DFT results

Q: What does HSE12s give for CuZnAs [No. 186]?
A: The elastic constant C44 is 21.34 GPa, the Poisson's ratio (Hill average) is 0.307, the longitudinal speed of sound in a polycrystal is 4.343 km/s, the transverse speed of sound in a polycrystal is 2.291 km/s and the elastic Debye temperature is 289.7 K.

Q: What does GGA-PBEsol give for Rb3OI [No. 221]?
A: The elastic constant C44 is 9.75 GPa, the Poisson's ratio (Hill average) is 0.235, the longitudinal speed of sound in a polycrystal is 2.944 km/s, the transverse speed of sound in a polycrystal is 1.732 km/s and the elastic Debye temperature is 176.6 K.

Task: estimate the PET-OMat-S (machine-learned potential) result for TaPd6Al [No. 123].
Answer: elastic constant C44 96.21 GPa, Poisson's ratio (Hill average) 0.295, longitudinal speed of sound in a polycrystal 4.908 km/s, transverse speed of sound in a polycrystal 2.645 km/s and elastic Debye temperature 354.7 K

Task: estimate the PET-OMat-S (machine-learned potential) result for VSi4C5 [No. 156].
Answer: elastic constant C44 84.61 GPa, Poisson's ratio (Hill average) 0.241, longitudinal speed of sound in a polycrystal 10.37 km/s, transverse speed of sound in a polycrystal 6.055 km/s and elastic Debye temperature 906.6 K